DFT results

- LaCl<sub>3</sub>(10-10) surface, top La atom (originally bonded to 8 Cl) carrying 1 HCOO (the surface has 1 Cl fewer), surface unit cell of 1.96 nm²: r²SCAN+rVV10 atoms-in-molecules (AIM) Bader charge of La 2.18 e, Q<sub>Bader</sub>(ligands, total) -0.72 e, outward atomic displacement of La 0.03 Å, shortest lanthanum–surface bond length 2.90 Å, number of surface bonds retained by the La atom 7
- LaF3(0001), top La atom (originally bonded to 9 F) carrying 3 tfac (the surface has 3 F fewer; tfac = trifluoroacetylacetonate), 1.33 nm² cell: r²SCAN+rVV10 (remark: a state may be metastable) atoms-in-molecules (AIM) Bader charge of La 2.40 e, Q<sub>Bader</sub>(ligands, total) -2.35 e, outward atomic displacement of La 0.13 Å, shortest lanthanum–surface bond length 2.41 Å, number of surface bonds retained by the La atom 7